DFT results

r²SCAN, from the optical spectrum gives BiO2 (space group P4_2/mnm) an intraband plasma frequency of 3.63 eV.
PBEsol, from the optical spectrum gives Cu2CaNaSb4 (space group P4mm) (wavelength: 633, thickness: 10) an intraband plasma frequency of 4.85 eV.
PBEsol, from the optical spectrum gives MoKO3 (space group Pm-3m) (wavelength: 633, thickness: 10) an intraband plasma frequency of 5.12 eV.
r²SCAN, from the optical spectrum predicts that In37Cd2Rh5 (space group P422) (wavelength: 633, thickness: 10) has an intraband plasma frequency of 2.75 eV.
PBEsol, from the optical spectrum gives Al2CuMg (space group Cmcm) (wavelength: 532, thickness: 10) an intraband plasma frequency of 6.49 eV.
PBEsol, from the optical spectrum gives Li2Ga3 (space group P4/mbm) (wavelength: 300, thickness: 10) an intraband plasma frequency of 6.84 eV.
r²SCAN, from the optical spectrum predicts that RuOsAl2 (space group Fm-3m) has an intraband plasma frequency of 8.28 eV.
r²SCAN, from the optical spectrum predicts that SnIn7Ca (space group Cm) has an intraband plasma frequency of 5.46 eV.
r²SCAN+rVV10, from the optical spectrum gives Ti2O3F (space group C2/m) an intraband plasma frequency of 2.13 eV.
r²SCAN, from the optical spectrum predicts that In2ZnLi2 (space group P4/m) (wavelength: 300, thickness: 10) has an intraband plasma frequency of 7.26 eV.
r²SCAN, from the optical spectrum gives NbTiBa2O6 (space group Fm-3m) an intraband plasma frequency of 3.43 eV.
r²SCAN, from the optical spectrum gives In2Ca (space group P6_3/mmc) an intraband plasma frequency of 2.06 eV.
r²SCAN, from the optical spectrum predicts that Li2RhCu (space group P-6m2) (wavelength: 633, thickness: 10) has an intraband plasma frequency of 6.85 eV.
PBEsol, from the optical spectrum predicts that Pt2CaB2 (space group C2/m) (wavelength: 633, thickness: 10) has an intraband plasma frequency of 2.98 eV.
r²SCAN, from the optical spectrum gives MnP-type PtGe (space group Pnma) an intraband plasma frequency of 4.54 eV.
r²SCAN, from the optical spectrum predicts that WTiC2 (space group R-3m) has an intraband plasma frequency of 5.64 eV.